DFT results

crystal	system	method	remark	result
amorphous ternary oxide containing gallium and zinc in a mole ratio of 5 to 1	O atom (bonded to 3 Ga and 1 Zn; 3.47 Å from the defect) at an O vacancy holding two H (charge +2; as one H on metal and a hydroxyl; the missing O was bonded to 3 Ga; nearest metals Ga at 1.8 Å, Ga at 1.8 Å, Ga at 2.5 Å, Ga at 3.3 Å and Ga at 3.4 Å)	HSE06 on r2SCAN geometries	such values missed their lab check; a learned potential made the glass	¹⁷O quadrupole coupling C_Q (eQV_zz/h) -3.13 MHz
amorphous Ga-Zn oxide (Ga:Zn = 1:1)	O atom (bonded to 2 Ga and 1 Zn; 3.54 Å from the defect) at interstitial H (charge -1; as H on metal; nearest metals Zn at 1.6 Å, Zn at 2.2 Å, Zn at 2.4 Å, Zn at 2.8 Å and Ga at 2.8 Å)	r2SCAN	such values missed their lab check; a learned potential made the glass; usually not the lowest form at this charge; includes a lasting rearrangement of the glass	¹⁷O quadrupole coupling C_Q (eQV_zz/h) 4.14 MHz; EFG asymmetry parameter η 0.59
amorphous In-Zn oxide (In:Zn = 2:1)	O atom (bonded to 4 In; 2.74 Å from the defect) at an O vacancy (charge +2; the missing O was bonded to 3 In; nearest metals In at 2.3 Å, In at 2.7 Å, In at 2.8 Å, Zn at 2.9 Å and Zn at 3.0 Å)	HSE06 on r2SCAN geometries	such values missed their lab check; a learned potential made the glass; includes a lasting rearrangement of the glass; the sign means little, as η is near 1	¹⁷O quadrupole coupling C_Q (eQV_zz/h) -2.00 MHz
amorphous In-Zn oxide (In:Zn = 1:5)	O atom (bonded to 4 Zn; 3.36 Å from the defect) at an O vacancy with one H 4.0 Å away (charge -1; as H on metal; the missing O was bonded to 4 Zn; the metals nearest to the vacant site are In at 1.9 Å, Zn at 2.0 Å, Zn at 2.0 Å, Zn at 2.0 Å and In at 3.2 Å)	LAK on r2SCAN geometries	such values missed their lab check; a learned potential made the glass; it may ionize in a larger cell; metals trap two of the electrons, and in HSE06 such forms are almost never as stable as charge +1	¹⁷O quadrupole coupling C_Q (eQV_zz/h) -2.00 MHz
amorphous form of Ga₂O₃	O atom (bonded to 3 Ga; 2.46 Å from the defect) at an O vacancy holding one H (charge +1; as H on metal; the missing O was bonded to 3 Ga; nearest metals Ga at 1.8 Å, Ga at 2.1 Å, Ga at 2.4 Å, Ga at 3.2 Å and Ga at 3.5 Å)	LAK on r2SCAN geometries	such values missed their lab check; a learned potential made the glass	¹⁷O quadrupole coupling C_Q (eQV_zz/h) 5.54 MHz
amorphous In-Ga-Zn-O (In:Ga:Zn = 2:1:3)	O atom (bonded to 1 Ga and 3 Zn; 2.79 Å from the defect) at interstitial H (charge -1; as H on metal; nearest metals Ga at 1.6 Å, In at 2.1 Å, In at 2.9 Å, Zn at 3.4 Å and Ga at 3.7 Å)	HSE06 on r2SCAN geometries	such values missed their lab check; a learned potential made the glass; usually not the lowest form at this charge; includes a lasting rearrangement of the glass	¹⁷O quadrupole coupling C_Q (eQV_zz/h) -2.70 MHz
amorphous In-Ga-Zn-O (In:Ga:Zn = 1:4:1)	O atom (bonded to 1 In and 3 Ga; to 1 In and 2 Ga without the defect; 3.20 Å from the defect) at an O vacancy holding one H (charge +1; as H on metal; the missing O was bonded to 2 Ga; nearest metals Ga at 1.8 Å, Ga at 2.4 Å, Zn at 2.7 Å, Ga at 2.9 Å and Zn at 3.0 Å)	HSE06 on r2SCAN geometries	such values missed their lab check; a learned potential made the glass	¹⁷O quadrupole coupling C_Q (eQV_zz/h) -2.68 MHz
amorphous ternary oxide containing indium and gallium in a mole ratio of 2 to 1	O atom (bonded to 2 In and 1 Ga; 3.76 Å from the defect) at interstitial H (charge -1; as H on metal; nearest metals In at 1.8 Å, In at 1.8 Å, Ga at 3.0 Å, Ga at 3.1 Å and In at 3.3 Å)	r2SCAN	such values missed their lab check; a learned potential made the glass; usually not the lowest form at this charge	¹⁷O quadrupole coupling C_Q (eQV_zz/h) 3.05 MHz; EFG asymmetry parameter η 0.66
amorphous In-Ga-Zn-O (In:Ga:Zn = 2:1:2)	O atom (bonded to 3 In and 1 Zn; 3.64 Å from the defect) at an O vacancy holding two H (charge +2; as one H on metal and a hydroxyl; the missing O was bonded to 2 In and 1 Zn; nearest metals In at 1.8 Å, Zn at 2.5 Å, Zn at 2.7 Å, In at 2.8 Å and Zn at 3.2 Å)	LAK on r2SCAN geometries	such values missed their lab check; a learned potential made the glass; the structure isn't a minimum in HSE06; includes a lasting rearrangement of the glass	¹⁷O quadrupole coupling C_Q (eQV_zz/h) 1.16 MHz
amorphous In-Ga oxide (In:Ga = 1:2)	O atom (bonded to 1 In and 2 Ga; 3.69 Å from the defect) at an O vacancy (charge +2; the missing O was bonded to 2 In and 2 Ga; nearest metals Ga at 2.3 Å, In at 2.4 Å, Ga at 2.4 Å, In at 2.4 Å and Ga at 3.3 Å)	r2SCAN	such values missed their lab check; a learned potential made the glass	¹⁷O quadrupole coupling C_Q (eQV_zz/h) 5.68 MHz; EFG asymmetry parameter η 0.38
amorphous In-Ga-Zn oxide (In:Ga:Zn = 10:1:1)	O atom (bonded to 3 In and 1 Ga; 2.80 Å from the defect) at an O vacancy (charge 0; the missing O was bonded to 3 In and 1 Ga; nearest metals Ga at 1.5 Å, In at 2.2 Å, In at 2.2 Å, In at 2.8 Å and In at 3.6 Å)	HSE06 on r2SCAN geometries	such values missed their lab check; a learned potential made the glass; the structure isn't a minimum in HSE06; includes a lasting rearrangement of the glass	¹⁷O quadrupole coupling C_Q (eQV_zz/h) 2.32 MHz
amorphous In-Ga-Zn-O (In:Ga:Zn = 3:1:1)	O atom (bonded to 3 In and 1 Ga at 1.98 to 2.47 Å), defect-free, quenched sample 7	LAK on r2SCAN geometries	such values missed their lab check; a learned potential made the glass; the sign means little, as η is near 1	¹⁷O quadrupole coupling C_Q (eQV_zz/h) 1.96 MHz